DFT results

Task: estimate the r2SCAN result for titanium carbide (Ti$_{2}$C) (Fd-3m).
Answer: elongation of the equilibrium shape 1, flatness of the equilibrium shape 1, share of the equilibrium shape on its main form of face 69 %, mean surface energy of the equilibrium shape 2.185 J/m², formation energy of a 5 nm particle -0.504 eV per atom and sphericity of the equilibrium shape 0.90

Task: estimate the r2SCAN result for bismuth scandium oxide (Bi$_{3}$ScO$_{6}$) (R-3).
Answer: elongation of the equilibrium shape 2.17, flatness of the equilibrium shape 1, share of the equilibrium shape on its main form of face 71 %, mean surface energy of the equilibrium shape 0.35 J/m², formation energy of a 5 nm particle -1.819 eV per atom and sphericity of the equilibrium shape 0.85

Task: estimate the r2SCAN result for Heusler Ni$_{2}$MnSb (Fm-3m).
Answer: elongation of the equilibrium shape 1, flatness of the equilibrium shape 1, mean surface energy of the equilibrium shape 1.042 J/m², formation energy of a 5 nm particle -0.074 eV per atom and sphericity of the equilibrium shape 0.91

Task: estimate the r²SCAN+rVV10 result for La5AsS4 (I4/mmm).
Answer: elongation of the equilibrium shape 1, flatness of the equilibrium shape 1.01, mean surface energy of the equilibrium shape 0.801 J/m² and formation energy of a 5 nm particle -2.149 eV per atom